Computed values

Compound	Symmetry	Theory	Result
RbNp2Br11	Ibam	r2SCAN+U	average Bader volume of Rb 31.7 Å^3; average Bader volume of Np 18.7 Å^3; average Bader volume of Br 40.6 Å^3
Ni2CoSe6	C2/m	r2SCAN+rVV10	interband ε2 at 0.5 eV 21; interband ε2 at 0.75 eV 21; interband ε2 at 1 eV 26; interband ε2 at 1.25 eV 29; interband ε2 at 1.5 eV 24; interband ε2 at 2 eV 18
Th2SbN2	I4/mmm	DFT-r2SCAN	R(450 nm) 29 %; R(550 nm) 20 %; R(633 nm) 15 %; R(650 nm) 15 %
SrBiMn2O6	Cm	r2SCAN+U	single-crystal elastic constant C44 95.7 GPa; single-crystal elastic constant C55 84.9 GPa; single-crystal elastic constant C66 89.3 GPa; single-crystal elastic constant C15 -18.1 GPa; single-crystal elastic constant C25 -5.6 GPa; single-crystal elastic constant C35 -10.6 GPa
Mg2Au5Ga	Pbam	DFT-r2SCAN	interband ε2 at 0.5 eV 89; interband ε2 at 0.75 eV 41; interband ε2 at 1 eV 43; interband ε2 at 1.25 eV 35; interband ε2 at 1.5 eV 24; interband ε2 at 2 eV 15
HfPd7P2	I4/mmm	DFT-r2SCAN	interband ε2 at 0.5 eV 28; interband ε2 at 0.75 eV 16; interband ε2 at 1 eV 17; interband ε2 at 1.25 eV 14; interband ε2 at 1.5 eV 24; interband ε2 at 2 eV 26
Zr2SbS	R3m	DFT-r2SCAN	S 3p electron count per atom (filled states) 4.4; band center ε_3p − EF of occupied S states -6.46 eV
Sn4GeS6	Cc	r2SCAN+rVV10	CBM effective mass 0.88 m₀
Sc2Ni3Rh	R-3m	DFT-r2SCAN	plasma energy 3.94 eV; root mean square (RMS) electron velocity on the Fermi surface 2.98 ×10⁵ m/s; product of electrical resistivity ρ and carrier mean free path λ 10.5 ×10⁻¹⁶ Ω m²; lowest Drude plasma frequency 3.92 eV; ωp,max 3.97 eV; electrical resistivity times electron mean free path (ρ·λ) for transport along the best axis 10.4 ×10⁻¹⁶ Ω m²
Pt5InSi	P4/mmm	DFT-r2SCAN	width of the hyperbolic frequency range 0.00 eV; mean imaginary dielectric constant ε₂ due to interband transitions at wavelengths of 800 to 2500 nm 37
Ce5AmN6	C2/m	DFT-r2SCAN	Am 5f electron count per atom (filled states) 6.4; band center ε_5f − EF of occupied Am states -0.65 eV; N 2p electron count per atom (filled states) 3.9; band center ε_2p − EF of occupied N states -2.86 eV
FeNi8Si2	Immm	DFT-r2SCAN	ΔEf -0.29 eV/atom